Simulation summary

amorphous InGaZnO4, In atom (neighbours O at 2.09, 2.17, 2.17, 2.23 and 2.53 Å; H at 1.86 Å; nearest metal Zn at 3.01 Å; 1.86 Å from the defect) at an O vacancy holding one H (charge +1; as H on metal; the missing O was bonded to 2 In and 1 Zn; nearest metals In at 2.1 Å, In at 2.1 Å, Zn at 2.3 Å, Ga at 2.9 Å and Zn at 3.1 Å)
functional: HSE06 on r²SCAN geometries
remark: such values missed their lab check, which had only other elements; a learned potential made the glass; the structure isn't a minimum in HSE06
¹¹⁵In quadrupolar coupling constant C_Q: 211 MHz
quadrupolar asymmetry parameter η_Q: 0.80